DFT results

A sheet of SnAt2 in P63mc (1 layer) was studied in HSE06, where its m_e* equals 0.19 m0.
A free-standing 2D crystal of GeSbTe3 was studied in PBEsol, where its WF equals 4.81 eV.
The (110) surface of YHfCu4 in P4/mmm (9.4 Å film) was studied in SG4, where its WF equals 3.68 eV.
Within WC, a tetragonal MgBa2S2I2(1 0 0) slab in No. 139 (slab thickness = 12.4 Å) is found to have a calculated energy band gap of 2.00 eV.
Within PET-MAD-S 1.6 (machine-learned potential), a tetragonal Zn2Cu4Y(1 0 1) slab in No. 139 (slab thickness = 7.8 Å) is found to have a surface energy per unit area of 1.57 J/m^2.
Within PBEsol, a neutral vacancy on the Zr sublattice in cubic ZnNiCoZr in No. 216 (relative to the pure elements, supercell of 32 atoms) is found to have an E_form of 3.26 eV.
In substituting for Sn in La3SnO3 in C2/m (1 in 4) was studied in GAM (remark: doubtful: the average over energy may be far from the value at the Fermi level itself, and can even change the other way), where its density of states within about 0.4 eV of the Fermi energy equals 0.293 states/eV per atom.
a tetragonal Ga2V3(1 0 0) slab in No. 127 (slab thickness = 13.0 Å) was studied in r²SCAN+SOC (remark: doubtful: it includes the strain energy of another functional's geometry), where its surface energy per unit area equals 2.59 J/m^2.
Within r2SCAN, Al at the Ga position (site 1 of 3) in tetragonal Ga4ZnAu3La2 in No. 115 (1 in every 16 substituted) is found to have a lattice parameter along the a axis of 4.391 Å, a length of lattice vector c of 10.65 Å, an average of the 4 shortest interatomic distances from the doping site of 2.577 Å and a relative change in volume per atom of -0.070 %.
A neutral Ge vacancy (site 7 of 8) in Sn5Ge8C in Cm (42-atom cell, from the pure elements) was studied in PET-MAD-S 1.6 (machine-learned potential), where its E_form equals 1.89 eV.
Within HISS, the (110) surface of HfZrGa2 in I41md (6.8 Å film) (remark: doubtful: it includes the strain energy of another functional's geometry) is found to have a surface energy per unit area of 1.88 J/m^2.
trigonal Ga3InTeSe3 in No. 156 was studied in r²SCAN+D3(BJ), where its lattice parameter along the a axis equals 3.901 Å and its length of lattice vector c equals 16.55 Å.
monoclinic AlAg5 in No. 12 was studied in r2SCAN, where its volume equals 16.9 Å³/atom.
Within LDA, tetragonal AlRu5Ti4 in No. 123 is found to have a formation enthalpy of -0.75 eV/atom.
an orthorhombic RhW(1 0 0) slab in No. 51 (slab thickness = 11.0 Å) was studied in r2SCAN, where its density of states within about 0.2 eV of the Fermi energy equals 0.766 states/eV per atom.
Within mBEEF, an orthorhombic SnNiSb(0 1 0) slab in No. 31 (slab thickness = 10.9 Å) is found to have a WF of 4.59 eV.
Ti at the Al position in B2 AlPd (1 in every 16 substituted) was studied in r2SCAN, where its lattice parameter along the a axis equals 3.059 Å, its average of the 8 shortest interatomic distances from the doping site equals 2.661 Å and its relative change in volume per atom equals 0.750 %.
Within HSE06, Ni at the Si position in tetragonal Sc5SiS4 in No. 87 (1 in every 4 substituted) (remark: doubtful: it includes the strain energy of another functional's geometry) is found to have a substitutional energy of 1.00 eV.
A neutral vacancy on the Zr sublattice in orthorhombic ZrMnCuS4 in No. 74 (supercell of 28 atoms) was studied in r2SCAN, where its average outward breathing displacement of the defect's nearest neighbours equals -0.019 Å and its maximum host-atom displacement Δr_max equals 0.196 Å.
Within r²SCAN+SOC, a tetragonal La2SrS2F4(1 0 0) slab in No. 139 (slab thickness = 4.0 Å) is found to have an E_vac − E_CBM of 1.97 eV.
Within r²SCAN+D3(BJ), Nb substituting for Ta in Ba2TaRuO6 in Fm-3m (1 in 4) is found to have a substitutional energy of 0.55 eV.
a trigonal AlInAsSb(11-20) slab in No. 156 (slab thickness = 4.3 Å) was studied in HSE06, where its surface energy per unit area equals 0.39 J/m^2.
Within r2SCAN, a rhombohedral ZnRh4Hf2Sc(10-10) slab in No. 166 (slab thickness = 6.4 Å) is found to have a surface energy per unit area of 2.06 J/m^2.
A neutral vacancy on the P sublattice (9-fold site) in hexagonal V6HfP4 in No. 187 (supercell of 33 atoms) was studied in HSE06, where its density of states within about 0.4 eV of the Fermi energy equals 0.479 states/eV per atom.